DFT results

the reaction CF3CHO* → CF3CO* + H* on Rh(111) by rev-vdW-DF2 (remark: this method missed its lab check) => E$_{TS}$ − E$_{IS}$, with the adsorbed reactant as initial state 0.25 eV, transition-state energy referenced to the vapor-phase reactant -0.99 eV
H_i point defect near the interface of a-HfO$_2$ on a-In$_2$O$_3$, 5.4 Å into the amorphous HfO2 from interface 2, bonded to 1 O at charge +1, bonded to 2 Hf at charge -1 by HSE06 hybrid DFT (remark: one site in one model) => M$_{tot}$ (spin) for charge state 0 1 μB, length of the shortest bond formed by the H atom, with Hf, charge state 0 2.357 Å, IAO charge on the hydrogen atom (q = 0) 0.04 e, max. Hirshfeld spin per atom (H, q = 0) 0.38 μB
the reaction SiF* + H* → HF* + Si* on Ni/Si-terminated NiSi(010) (axes b < a < c) by optB88-vdW//rev-vdW-DF2 (remark: the same calculation in rev-vdW-DF2 missed its lab check) => activation energy relative to the separately adsorbed reactants 2.35 eV
low quartz (SiO$_2$), $\mathrm{Ir_{i}}$ center, net spin 2 μB at charge +1 and 1 μB at charge 0, in a metastable form at charge +1 by HSE06 + one-dimensional multiphonon theory (remark: from an extrapolated curve; such values missed their lab check badly, and real capture can be far faster) => direct multiphonon hole capture cross-section at 300 K, charge state 0 1e-24 cm², direct multiphonon hole capture cross-section at 450 K, charge state 0 3.1e-24 cm², direct multiphonon rate coefficient for hole capture at T = 300 K into the defect with initial charge q = 0 6e-18 cm³/s
LaAlO$_3$ in the amorphous state, reaction La-O + HF → La-F + H-O of one molecule with one La-O bond, at one 2.5 Å bond picked as typical, with the attacked La bonded to 8 O, and the leaving O to 1 Al and 3 La at angles of 92°, 98° and 104° to the bond by r²SCAN on r²SCAN+rVV10 geometries (remark: the same calculation in r2SCAN+rVV10 missed its lab check on reaction energies; a learned potential made the glass; other bonds change too; the search is unsure in glasses with a metal; the molecule falls apart with no barrier) => net reaction energy E$_{rxn}$ (reference: molecule in vacuum and empty glass matrix, negative values favorable) -0.95 eV
GaAs, $\mathrm{C_{As}}$ center, in its lowest form at each charge by r2SCAN meta-GGA => trace of the relaxation volume tensor for q = -1, E$_F$ at the VBM -27.5 Å³, relaxation volume in charge state -1 with the Fermi level at the conduction band minimum -45.2 Å³, formation energy shift per percent of tensile biaxial (001) strain, q = -1, at E$_F$ = E$_V$ 142 meV/%, formation energy change per unit tensile strain under [110] uniaxial stress, q = -1, E$_F$ at the valence band maximum 70 meV/%
gaseous CaI, name: calcium monoiodide by binary-encounter-Bethe (BEB) theory on Hartree-Fock orbitals with an ωB97M-V threshold (remark: not checked against measurements) => electron-impact ionization rate constant (Maxwellian EEDF, T$_e$ = 2 eV) 3.2e-15 m³/s, electron-impact ionization rate constant (Maxwellian EEDF, T$_e$ = 3 eV) 1.3e-14 m³/s, electron-impact ionization rate constant (Maxwellian EEDF, T$_e$ = 5 eV) 4.5e-14 m³/s, electron-impact ionization rate constant (Maxwellian EEDF, T$_e$ = 10 eV) 1.4e-13 m³/s
gaseous TaHF3, name: trifluorohydridotantalum by binary-encounter-Bethe (BEB) theory on Hartree-Fock orbitals with an ωB97M-V threshold (remark: not checked against measurements; Hartree-Fock's electronic state may differ from DFT's) => σ$_{ion}$ (total, electron impact, 70 eV) 6.61 Å², σ$_{ion}$ (total, electron impact, 100 eV) 6.97 Å², σ$_{ion}$ (total, electron impact, 200 eV) 6.27 Å², σ$_{ion}$ (total, electron impact, 500 eV) 4.10 Å², σ$_{ion}$ (total, electron impact, 1000 eV) 2.60 Å²